DFT results

formula; system; functional; remark; result
BP (F-43m) with Te on 3.12% of the P sites (1.3×10²¹ cm⁻³); periodic array of neutral dopants, at the undoped r2SCAN lattice, no spin-orbit coupling; DFT (r2SCAN); not checked against measurements; Fermi level above the conduction band edge (undoped host with as many electrons in jellium) 0.305 eV
cubic SrTiO3 (Pm-3m) doped with Nb on 12.5% of the Ti sites (2.1×10²¹ cm⁻³); neutral dopants arranged periodically, fixed undoped r2SCAN cell, without spin-orbit interaction; TASK on r²SCAN geometries; "not checked against measurements; forms that distort the whole host were lower"; Fermi level above the conduction band edge (undoped host with as many electrons in jellium) 0.210 eV
In2O3:Se (Ia-3, 6.25% of In sites, [Se] = 1.9×10²¹ cm⁻³); dopants: neutral and periodic, site neighbors: 6 O, lattice: undoped r2SCAN, site symmetry: 1, SOC: off; HSE06 on r²SCAN geometries; "not checked against measurements; another form is close in energy, and other methods may prefer it"; "Fermi level above the conduction band edge (undoped host with as many electrons in rigid bands) 1.708 eV; density of states at the Fermi level (undoped host with as many electrons in rigid bands) 2.3e+21 per eV per cm³"
Se-substituted BAs (F-43m, As-site dopant fraction 3.12%, dopant concentration 1.1×10²¹ cm⁻³); neutral dopants arranged periodically, fixed undoped r2SCAN cell, without spin-orbit interaction; LAK on r²SCAN geometries; not checked against measurements; Fermi level above the conduction band edge (undoped host with as many electrons in jellium) 0.292 eV
InAlP2 (space group P-4m2) in which Si replaces 6.25% of the In atoms (6.8×10²⁰ cm⁻³); ordered alloy, periodic dopants in charge state q = 0, undoped lattice parameters from r2SCAN, w/o SOC; DFT (r2SCAN); "not checked against measurements; the sampled k-points may miss some valleys"; Fermi level above the conduction band edge 0.222 eV
Si3Ge (space group P-4m2) in which Bi replaces 1.04% of the Si atoms (3.8×10²⁰ cm⁻³); ordered alloy, periodic neutral dopants, site beside 2 Si and 2 Ge, undoped r2SCAN lattice, site symmetry mm2, no SOC; LAK on r²SCAN geometries; "not checked against measurements; another form is close in energy, and other methods may prefer it; the sampled k-points may miss some valleys"; Fermi level above the conduction band edge 0.246 eV
InGaZnO4 (space group R3m) doped with 1.4×10²¹ cm⁻³ Ce on 11.1% of the In sites; crystal with separate Ga and Zn layers, neutral dopants in a periodic supercell, undoped r2SCAN lattice parameters, without SOC; LAK on r²SCAN geometries; "not checked against measurements; dopant states pin the Fermi level, so the carrier count is an estimate"; "Fermi level above the conduction band edge (undoped host with as many electrons in rigid bands) 0.702 eV; density of states at the Fermi level (undoped host with as many electrons in rigid bands) 1.1e+21 per eV per cm³"
InGaZnO4 (space group R3m) doped with 1.4×10²¹ cm⁻³ Ge on 11.1% of the Zn sites; crystalline, Ga and Zn in distinct layers, ordered neutral dopants, lattice constants fixed at pristine r2SCAN values, dopant site symmetry m, SOC neglected; DFT (r2SCAN); not checked against measurements; Fermi level above the conduction band edge 1.868 eV
cubic BN (F-43m) doped with Si on 1.56% of the B sites (1.3×10²¹ cm⁻³); neutral dopants arranged periodically, fixed undoped r2SCAN cell, without spin-orbit interaction; TASK on r²SCAN geometries; not checked against measurements; Fermi level above the conduction band edge (undoped host with as many electrons in jellium) 0.510 eV
ZnO (P63mc) with Lu on 1.39% of the Zn sites (5.9×10²⁰ cm⁻³); periodic array of neutral dopants, at the undoped r2SCAN lattice, no spin-orbit coupling; DFT (r2SCAN); not checked against measurements; Fermi level above the conduction band edge (undoped host with as many electrons in jellium) 0.872 eV
wz-CdSe (P6_3mc) with Al substituting on 6.25% of the Cd sites, 1.1×10²¹ cm⁻³; without spin-orbit coupling, r2SCAN+rVV10 cell size and shape kept as before doping, periodically spaced neutral dopants; HSE06 on r²SCAN geometries; "not checked against measurements; the Fermi level is uncertain"; Fermi level above the conduction band edge 1.558 eV
R3m phase of InGaZnO4 with bromine impurities occupying 1.56% of the oxygen lattice sites (7.7×10²⁰ per cm³); Ga–Zn layer-segregated crystal, periodically repeated neutral dopant, site next to 1 Ga and 3 Zn, fixed undoped r2SCAN cell, no spin–orbit coupling; TASK on r²SCAN geometries; not checked against measurements; Fermi level above the conduction band edge (undoped host with as many electrons in jellium) 0.925 eV
Si-doped MgZnO2 (Pmc2₁), 12.5% Si_Mg, 2.6×10²¹ cm⁻³; ordered alloy, periodic dopants in charge state q = 0, undoped lattice parameters from r2SCAN, w/o SOC; LAK on r²SCAN geometries; "not checked against measurements; the Fermi level is uncertain"; Fermi level above the conduction band edge 2.064 eV
R3m phase of InGaZnO4 with tin impurities occupying 6.25% of the zinc lattice sites (7.7×10²⁰ per cm³); crystal with separate Ga and Zn layers, neutral dopants in a periodic supercell, undoped r2SCAN lattice parameters, without SOC; LAK on r²SCAN geometries; not checked against measurements; Fermi level above the conduction band edge (undoped host with as many electrons in jellium) 1.390 eV
GaSb (space group F-43m) doped with 2.7×10²⁰ cm⁻³ Si occupying 1.56% of the Ga sublattice; without spin-orbit coupling, r2SCAN+rVV10 cell size and shape kept as before doping, periodically spaced neutral dopants; TASK on r²SCAN geometries; not checked against measurements; "Fermi level above the conduction band edge (undoped host with as many electrons in rigid bands) 0.431 eV; density of states at the Fermi level (undoped host with as many electrons in rigid bands) 2e+21 per eV per cm³"
Sn-substituted BAs (F-43m, B-site dopant fraction 6.25%, dopant concentration 2.3×10²¹ cm⁻³); neutral dopants arranged periodically, fixed undoped r2SCAN cell, without spin-orbit interaction; DFT (r2SCAN); not checked against measurements; "Fermi level above the conduction band edge (undoped host with as many electrons in rigid bands) 0.440 eV; density of states at the Fermi level (undoped host with as many electrons in rigid bands) 9.4e+21 per eV per cm³"